{"formula": "Ca1 Mg4 Sr1", "sg": "P63mc, no. 186", "xc": "PET-OMat-S (machine-learned potential)", "V/N [A^3/atom]": 29.7}
{"formula": "N2 Ta1 W1", "sg": "Pmm2, no. 25", "case": "ε_biax = +1.5% in the (001) plane", "xc": "MACE-MPA-0 (machine-learned potential)", "energy relative to the unstrained structure [meV per atom]": 9.723, "average in-plane stress (σxx + σyy)/2 (tensile > 0) [GPa]": 9.802}